| Formula | Space group | Theory | Hole mass (harmonic mean over directions) [m_e] | Highest zone-centre vibration of the computed cell [cm⁻¹] | Energy of mixing from TlPbI3 and InPbI3 in the Cmcm structure [meV/atom] |
|---|---|---|---|---|---|
| TlInPb2I6 | Amm2 | PBE | 1.928 | 96.59 | 0.011 |